Crystal  Symmetry  Method  Average volume per atom [Å³/atom]
tetragonal YHf$_2$Rh$_3$  P4/mmm, #123  r2SCAN+SOC  18.3
YPdLi4  F-43m  r2SCAN  17.4